Calculated properties

Hf6Ge [I4/mcm, No. 140] / r2SCAN / enthalpy of formation: -0.20 eV per atom
CuMnSbO4 [P2/m] / r2SCAN+U / enthalpy of formation: -1.47 eV per atom